Computed values

crystal	symmetry	method	calculated E_gap [eV]	experimental value
Se3Br2	C2/m, no. 12	HSE06	2.24	-
calcium hexafluoroplumbate(IV) (CaPbF6)	Cmcm, no. 63	HSE06	5.92	-
lead dihydroxide (Pb(OH)2)	Aea2, no. 41	HSE06	3.77	-
wurtzstannite CZGS	-	PBE	0.39	band gap 2.25 eV (wurtz-stannite, direct)
perovskite NaSbO3	Pnma	GW (G0W0@HSE06)	4.25	NaSbO3 (ilmenite, R-3): band gap 3.6 eV
LiScZrO4	P21, no. 4	HSE06	5.96	-
MnBe	Pm-3m	PBE	0.00	-
Ca2SeBr2	P-3m1, no. 164	HSE06	4.24	-
Tl2CdF4	I4/mmm, no. 139	DD-RSH-CAM with spin-orbit coupling	6.33	-
BaAg2As4	I4/mmm, no. 139	HSEsol	0.00	-
Zn3Al2Te6	Pmm2, no. 25	HSEsol	1.52	-
K2O	Pnma	HSE06	3.67	-